With DFT (r2SCAN), we obtain for Sb substituting for Si in Ti₂SiGe in C2/m (1 in 7) a substitution energy of 0.37 eV.
Calculations on Ti substituting for Hf (next to 4 N and 2 O) in Hf₅N₅O₂ in C2/m (1 in 15) with DFT (r2SCAN) (remark: doubtful: it includes the strain energy of another functional's geometry) yield a substitution energy of 0.38 eV.
Calculations on Sn substituting for Ga (site 3 of 3) in Ga₃AlAs₃Sb in P3m1 (1 in 12) with LAK (remark: doubtful: it includes the strain energy of another functional's geometry) yield a substitution energy of 1.51 eV.
Calculations on Te substituting for Sb in In3P2Sb in P3m1 (under +2% of biaxial strain in the (0001) plane ({111} on the underlying cubic axes), 1 in 4) with MACE-MPA-0 (machine-learned potential) yield a substitution energy of -0.32 eV.
Calculations on S substituting for N in Ti₄C₃N in Pm3̄m (1 in 4) with DFT-PBEsol yield a substitution energy of 2.07 eV.
With PBE+D3(BJ), we obtain for I substituting for Se (site 2 of 3) in WMoSSe₃ in P3m1 (1 in 12) a substitution energy of 1.76 eV.
Calculations on Te substituting for Sb in KCdSb (potassium cadmium antimonide) in P4/nmm (1 in 8) with PET-OMat-S (machine-learned potential) yield a substitution energy of -0.69 eV.
Calculations on Al substituting for Pb in CdPbSTe in R3m (1 in 7) with DFT-PBEsol (remark: doubtful) yield a substitution energy of -0.20 eV.
With DFT-PBE, we obtain for Se substituting for As (site 4 of 4) in In2Al3As4Sb in Cm (1 in 12) (remark: doubtful) a substitution energy of 0.25 eV.
With r2SCAN+D3(BJ), we obtain for I substituting for Te (site 1 of 4) in BiSb3Se2Te4 in Cm (1 in 12) (remark: doubtful: it includes the strain energy of another functional's geometry) a substitution energy of 0.00 eV.
With DFT (r2SCAN), we obtain for Zn substituting for Cd (site 1 of 6) in Cd6S5Se in Cm (1 in 18) a substitution energy of -0.27 eV.
Calculations on Pb substituting for Au in AuBr (gold bromide) in P4₂/ncm (under -1.6% of biaxial strain in the (001) plane, 1 in 16) with PBE+D3(BJ) yield a substitution energy of -0.22 eV.
With DFT-PBEsol, we obtain for F substituting for O in GeSiN₂O in Cc (1 in 6) a substitution energy of 1.39 eV.
Calculations on Si substituting for In in YSc₂InN₄ (yttrium scandium indium nitride) in I4̄m2 (1 in 4) with DFT-PBE yield a substitution energy of -0.36 eV.
Calculations on Si substituting for Ga in InGaSe₂ (indium gallium selenide) in P3̄m1 (under -1.2% of biaxial strain in the (0001) plane, 1 in 8) with SevenNet-l3i5 (machine-learned potential) (remark: doubtful: it includes the strain energy of another functional's geometry) yield a substitution energy of 0.91 eV.
With DFT-PBEsol, we obtain for Ga substituting for Si in Si₄C₃Ge in P4̄3m (1 in 32) (remark: doubtful: it includes the strain energy of another functional's geometry) a substitution energy of 0.86 eV.